Calculated properties

Formula  Symmetry  System  Functional  Remark  ²⁹Si a_iso [MHz]  ²⁹Si dipolar hyperfine coupling T (A∥ = a_iso + 2T) [MHz]
beta-Si3N4  P63/m  Os on Si's site, charge -1, spin 1/2, about Cs symmetry, nucleus: Si with 4 N at 1.66 to 1.75 Å, 3.09 Å from the atom with the most spin, mean of 2 alike  PBEsol on HSE06 geometries  the isotropic part lacks core polarization  -39.5  -1.78